[r²SCAN+rVV10] amorphous SiO2 at a free-OH density of 1.4 nm⁻², top Si atom (originally bonded to 4 O) carrying 1 hfac (the surface has 1 H on its O atoms), surface unit cell of 1.45 nm² (remark: a state may be metastable; another Si also takes a fifth neighbour, which the equation doesn't show; one patch of a glass that a learned potential made; the site is in a strained three-membered ring; the surface is metastable, as it has a lower form): Si atom outward displacement = -0.38 Å